Simulation summary

optB88-vdW//r2SCAN+rVV10 gives the reaction N-H* + hexyne → N-(hexyne·H)* (hexyne = 3-hexyne) on β-Si3N4(0001) with 6.0 × 10¹⁴ cm⁻² OH and 6.0 × 10¹⁴ cm⁻² NH (slab cell with a surface area of 1.50 nm²) (remark: r2SCAN+rVV10 missed its lab check on barriers; a higher saddle may lie on the way; an unconfirmed saddle; the slab has a lower form) an activation barrier from the adsorbed state of 3.86 eV and an E_TS − E(separated reactants) of 3.11 eV.